Simulation summary

CsZn2Sb2 (space group I4/mmm, tetragonal) was studied in DFT (r2SCAN), where its D_calc equals 5.52 g/cm^3, its E_compound − E_competing phases equals -13 meV per atom, its atomization energy per atom equals 2.10 eV/atom and its density of states at the Fermi level equals 0.22 per eV per atom.
CsGa2F6 (space group Fd-3m) was studied in DFT (r2SCAN), where its D_calc equals 4.40 g/cm^3, its atomization energy per atom equals 4.02 eV/atom and its density of states at the Fermi level equals 0.029 per eV per atom.
SrCa6Pd3O12 (space group P1, triclinic) was studied in DFT (r2SCAN), where its D_calc equals 4.92 g/cm^3, its E_compound − E_competing phases equals 23 meV per atom and its atomization energy per atom equals 5.04 eV/atom.
ZnBeIn4S8 (space group F-43m) was studied in DFT (r2SCAN), where its D_calc equals 4.53 g/cm^3, its E_compound − E_competing phases equals 52 meV per atom and its atomization energy per atom equals 3.56 eV/atom.
Within DFT (r2SCAN), 6H-GaP is found to have a D_calc of 4.13 g/cm^3, an E_compound − E_competing phases of -456 meV per atom and an atomization energy per atom of 3.64 eV/atom. In the lab, GaP (F-43m) shows a density of 4.13 g/cm³ (theoretical density). In the lab, GaP (zincblende, F-43m) shows a cohesive energy of 3.51 eV per atom.
Ga2BiSb2 (space group P3m1, trigonal) was studied in DFT (r2SCAN), where its D_calc equals 6.44 g/cm^3, its atomization energy per atom equals 2.77 eV/atom and its density of states at the Fermi level equals 0.10 per eV per atom.
Within r2SCAN+rVV10, Ba3MgTe2S3 (space group P21, monoclinic) is found to have a D_calc of 4.74 g/cm^3, an E_compound − E_competing phases of 139 meV per atom and an atomization energy per atom of 4.33 eV/atom.
LaZnSbO (space group P4/nmm) was studied in r2SCAN+rVV10, where its D_calc equals 6.73 g/cm^3, its E_compound − E_competing phases equals -74 meV per atom and its atomization energy per atom equals 4.84 eV/atom.
Within r2SCAN+U, Ca2RhVO6 (space group P21/c, monoclinic) is found to have a D_calc of 5.03 g/cm^3 and an E_compound − E_competing phases of 61 meV per atom.
Within r2SCAN+U, Au3Cr7O12 (space group P-62m, hexagonal) is found to have a D_calc of 7.73 g/cm^3.
Within DFT (r2SCAN), Pd5ZnS (space group P4/mmm, tetragonal) is found to have a D_calc of 10.02 g/cm^3, an E_compound − E_competing phases of 5 meV per atom, an atomization energy per atom of 3.92 eV/atom and a density of states at the Fermi level of 0.31 per eV per atom.
CuAuAs2Te2 (space group Cc) was studied in r2SCAN+rVV10, where its D_calc equals 7.69 g/cm^3, its E_compound − E_competing phases equals 34 meV per atom and its atomization energy per atom equals 3.18 eV/atom.
Within DFT (r2SCAN), SiP2 (space group Pnnm, orthorhombic) is found to have a D_calc of 3.10 g/cm^3, an E_compound − E_competing phases of 46 meV per atom, an atomization energy per atom of 3.92 eV/atom and a density of states at the Fermi level of 0.12 per eV per atom.
Within DFT (r2SCAN), TlGaSi2O6 (space group P1, triclinic) is found to have a D_calc of 4.58 g/cm^3, an E_compound − E_competing phases of 2 meV per atom and an atomization energy per atom of 5.61 eV/atom.
AuGaTe2 (space group I-42d, tetragonal) was studied in DFT (r2SCAN), where its D_calc equals 7.20 g/cm^3, its E_compound − E_competing phases equals 29 meV per atom and its atomization energy per atom equals 2.96 eV/atom.
Within DFT (r2SCAN), hexagonal NiS is found to have a D_calc of 5.35 g/cm^3, an E_compound − E_competing phases of -28 meV per atom and an atomization energy per atom of 4.27 eV/atom. Experiment gives it a density of 5.5 g/cm³ (NiAs type). Experiment gives NiS (phase not stated) a cohesive energy of 189 kcal/mol.
Within DFT (r2SCAN), KNa9In2O8 (space group Pnma) is found to have a D_calc of 3.41 g/cm^3, an E_compound − E_competing phases of 7 meV per atom and an atomization energy per atom of 3.46 eV/atom.
BNSO5F2 (space group P1, triclinic) was studied in rev-vdW-DF2, where its D_calc equals 2.27 g/cm^3 and its E_compound − E_competing phases equals 5 meV per atom.
Within r2SCAN+rVV10, ordered In0.4Al0.6Sb (space group C2, monoclinic) is found to have a D_calc of 4.90 g/cm^3, an E_compound − E_competing phases of 1 meV per atom and an atomization energy per atom of 3.27 eV/atom.
Within DFT (r2SCAN), CsBaBi (space group P4/nmm, tetragonal) is found to have a D_calc of 4.76 g/cm^3, an E_compound − E_competing phases of 32 meV per atom and an atomization energy per atom of 2.56 eV/atom.
Sr6CaBi2F10 (space group I4/mmm, tetragonal) was studied in DFT (r2SCAN), where its D_calc equals 5.21 g/cm^3, its E_compound − E_competing phases equals 6 meV per atom, its atomization energy per atom equals 4.93 eV/atom and its density of states at the Fermi level equals 0.07 per eV per atom.
Within DFT (r2SCAN), CaAl2O4 (space group P63mc) is found to have a D_calc of 2.00 g/cm^3, an E_compound − E_competing phases of 186 meV per atom and an atomization energy per atom of 6.09 eV/atom. Experimentally, CaAl2O4 (P21/c) has a density of 2.98 g/cm³.
Within r2SCAN+rVV10, ordered In0.25Ga0.75S (space group Cmce, orthorhombic) is found to have a D_calc of 4.12 g/cm^3, an E_compound − E_competing phases of 20 meV per atom and an atomization energy per atom of 3.74 eV/atom.
Mg6B2N (space group P-6m2, hexagonal) was studied in DFT (r2SCAN), where its D_calc equals 2.17 g/cm^3, its E_compound − E_competing phases equals 93 meV per atom, its atomization energy per atom equals 3.29 eV/atom and its density of states at the Fermi level equals 0.25 per eV per atom.
Pd5GaSe (space group P4/mmm, tetragonal) was studied in DFT (r2SCAN), where its D_calc equals 10.19 g/cm^3, its E_compound − E_competing phases equals 23 meV per atom, its atomization energy per atom equals 4.08 eV/atom and its density of states at the Fermi level equals 0.52 per eV per atom.
Within r2SCAN+U, Nb5V4O12 (space group Pmn21, orthorhombic) is found to have a D_calc of 6.01 g/cm^3 and an E_compound − E_competing phases of 40 meV per atom.
Within hybrid DFT (HSE06), PbTh7O16 (space group Fm-3m, cubic) is found to have a D_calc of 10.12 g/cm^3 and an E_compound − E_competing phases of 64 meV per atom.
Within DFT (r2SCAN), Co3RhSn3Ge3Te6 (space group R-3, rhombohedral) is found to have a D_calc of 7.34 g/cm^3, an E_compound − E_competing phases of 31 meV per atom and an atomization energy per atom of 3.64 eV/atom.
MgSi7C7 (space group P3m1, trigonal) was studied in DFT-PBEsol, where its D_calc equals 3.06 g/cm^3 and its E_compound − E_competing phases equals 75 meV per atom.
Within DFT (r2SCAN), SmAl2C2 (space group P63/mmc, hexagonal) is found to have a D_calc of 5.67 g/cm^3, an E_compound − E_competing phases of -9 meV per atom and a density of states at the Fermi level of 0.16 per eV per atom.
Within r2SCAN+rVV10, AlGe2Si2As (space group Imm2, orthorhombic) is found to have a D_calc of 3.87 g/cm^3 and an atomization energy per atom of 4.25 eV/atom.
Within r2SCAN+U, CuPd4O5 (space group P42/m, tetragonal) is found to have a D_calc of 7.77 g/cm^3, an E_compound − E_competing phases of 5 meV per atom and a density of states at the Fermi level of 0.12 per eV per atom.